{"formula": "gaseous InI3", "xc": "ωB97X-D3(BJ)", "dipole moment [D]": 0.01}